First-principles data

Compound & System & Theory & Remark & Result \\
\hline
Pd at the coincidence interface of Mo(001) with TiN(001) & one solute atom per 0.79 nm², matched at 8:9 surface cells, rotated by 45°, TiN strained by -0.7% and -0.7% & RPBE & the same calculation in r2SCAN missed its lab check; an idealized interface, with no sites tried inside the TiN & Rice-Wang strengthening energy per solute atom (positive = strengthening, negative = embrittling), solute remaining on the TiN surface 2.85 eV \\
0.25 ML O(hcp)/Ru(0001)-(2×2) & surface Ru atom (bonded to 9 Ru, and to O of the adsorbate; 1.1 Å below the adsorbate-free surface's top heavy atom) beside intact adsorbed AlMe2(OiPr), coverage 0.99 per nm² & RPBE ΔSCF on r2SCAN+rVV10 geometries & its lab check passed, but had no case like this & Ru 3d5/2 binding energy (referenced to the Fermi level, calibrated to one measured line) 279.77 eV; ruthenium 3d5/2 core-electron binding energy shift (ΔCEBE) from the same level in the substrate -0.22 eV \\
atomic H adsorbed on α-cristobalite SiO2(101) with 4.9 F per nm² & coverage 0.61 per nm² & ωB97M-V//r2SCAN+rVV10 & not checked against measurements & E$_{slab}$+ads − E$_{slab}$ − E$_{ads}$,free 0.03 eV; E$_{ads}$ (vs. ½ H$_{2}$) 2.38 eV \\
aqueous-phase [Zn(HS)(H$_{2}$O)$_{4}$]+ & distorted trigonal bipyramidal, singlet; ligand, in any protonation state: sulfide & B3LYP-D4/C-PCM with no outer waters & - & distance from the most positive H to its bonded O atom 0.972 Å; ZPE correction 278.9 kJ/mol; Zn coordination number 5 \\
hydroxylated ($\bar{1}$11) face of monoclinic-phase HfO$_{2}$ bearing 2.3 terminal and 2.3 bridging OH groups per square nanometer & O atom (bonded to C and Hf, and to Hf of the surface) of intact adsorbed Hf(MeCp)2Me(OMe), coverage 0.76 per nm² & r2SCAN ΔSCF on r2SCAN+rVV10 geometries & its lab check passed, but had no case like this & binding energy E$_{b}$ of the oxygen 1s level with respect to the vacuum level of the surface without adsorbates (calibrated to one measured line) 536.59 eV; oxygen 1s core-electron binding energy shift (ΔCEBE) from the same level in the substrate 1.38 eV; initial-state part of BE(O 1s) − BE(substrate O 1s) 0.73 eV; final-state term of ΔE$_{B}$(O 1s) relative to the substrate peak 0.65 eV \\
O vacancy decorated with 2 H atoms near the amorphous Al$_{2}$O$_{3}$/amorphous InGaZnO$_{4}$ interface & 0.4 Å into the amorphous Al2O3 from interface 2 & r2SCAN meta-GGA & one site in one model; one charge is only metastable; the same calculation in HSE06 missed its lab check & thermodynamic transition level ε(+2/0) relative to the valence band maximum of amorphous InGaZnO$_{4}$ 2.70 eV \\
gas-phase reaction RhH(PF3)4 → RhH(PF3)3 + PF3 & - & a collision-limit estimate on r2SCAN-D4//PBE0-D3(BJ) with Lindemann falloff & not checked against measurements & log k upper limit (base 10, k in s⁻¹) at 300 °C and 100 Pa N$_{2}$ 6.4 \\
initially bare Al(110), after adsorbing 1.1 Br per nm² & reaction Br(g) → Br(surface), 0.90 nm² cell & r2SCAN+rVV10 & this method missed its lab check & integral reaction energy at this coverage, averaged from zero coverage -3.38 eV \\
β-Si$_{3}$N$_{4}$(0001) surface terminated with 6.0 OH nm⁻² and 6.0 NH nm⁻² & reaction O-H* + Ru(EtCp)2 → O-Ru(EtCp)* + EtCpH (Ru(EtCp)2 = bis(ethylcyclopentadienyl)ruthenium), 1.50 nm² cell, gas at 10 Pa & transition-state theory on rev-vdW-DF2//r2SCAN+rVV10 & this method missed its lab check on sticking probabilities; the slab has a lower form & log10 of the site-normalized net reaction rate in s⁻¹ at 150 °C, with competing channels neglected -17.9; log10 of the site-normalized net reaction rate in s⁻¹ at 250 °C, with competing channels neglected -13.5; log10 of the site-normalized net reaction rate in s⁻¹ at 350 °C, with competing channels neglected -10.5; log10 of the site-normalized net reaction rate in s⁻¹ at 450 °C, with competing channels neglected -8.4 \\
H interstitial in low-density amorphous InGaZnO$_{4}$ (5.53 g/cm³) & mean over sites & HSE06 hybrid DFT & a learned potential made the glass; not checked against measurements; the RPA puts such levels lower in energy; some of its traps are shallow in r2SCAN, and may ionise in a larger cell & (-/+) defect level below the bottom of the conduction band -0.47 eV; trap depth below E$_{C}$ of the (+1/-1) level, after any downhill migration hop in each charge state -0.49 eV \\
cubic scandia & P interstitial (P$_\text{i}$) & r2SCAN with HSE06 band edges & a lower state may be missing; the host's gap may be too narrow & (-/+) defect level above the top of the valence band 3.81 eV; (-/+) defect level below the bottom of the conduction band 1.88 eV \\
amorphous In-Ga-Zn oxide (In:Ga:Zn = 10:1:1) & O atom (bonded to 3 In and 1 Zn; 3.37 Å from the defect) at an O vacancy (charge +2; the missing O was bonded to 3 In and 1 Zn; nearest metals In at 2.5 Å, In at 2.5 Å, In at 2.6 Å, Zn at 2.7 Å and In at 3.3 Å) & r2SCAN meta-GGA & such values missed their lab check; a learned potential made the glass & C_Q(¹⁷O) -1.98 MHz; quadrupolar asymmetry parameter η$_{Q}$ 0.23 \\
a shorted capacitor of wurtzite GaN (0001) between Ru(0001) electrodes & 8 cation planes thick, hcp Ru strained to fit the film, abrupt single-domain model & LDA on r2SCAN+rVV10 geometries & not checked against measurements & electric field in the film perpendicular to the interfaces (positive in the polarisation direction) 2.9 MV/cm \\
Br-covered Mo(110) at a coverage of 3.6 Br atoms/nm², starting from the clean surface & 0.84 nm² cell & r2SCAN+rVV10 & - & mean Bader charge of added Br bonded to 3 Mo -0.57 e; ⟨d(Br–Mo)⟩ for added Br bonded to 3 Mo 2.692 Å \\
monoclinic zirconium dioxide & F interstitial (F$_\text{i}$), in its lowest form at each charge & r2SCAN meta-GGA & not checked against measurements & algebraically smallest eigenvalue of P$_{ij}$, the elastic dipole tensor, in the -1 charge state with E$_{F}$ at the valence-band edge (positive if the crystal expands) 0.9 eV; intermediate principal value of the elastic dipole tensor (positive = expansive) for charge state -1, Fermi level at the VBM 3.4 eV; largest elastic dipole eigenvalue at charge -1, Fermi energy at the valence-band maximum (positive if the lattice expands) 6.6 eV \\
sinoite (disilicon dinitride oxide) & H–vacancy complex (H$_\text{i}$–v$_\text{O}$), charge -1, C1 symmetry, local vibrational mode: the highest of 2, mainly a stretch of Si-H & r2SCAN meta-GGA & the neighbours' giving way would lower it by roughly 2% & anharmonic fundamental wavenumber without mode coupling 1813 cm^-1; first-overtone band position including anharmonicity 3581 cm^-1; anharmonic fundamental frequency with H replaced by D 1310 cm^-1; anharmonic H/D frequency ratio 1.384; relative anharmonic shift from the harmonic wavenumber -2.7 % \\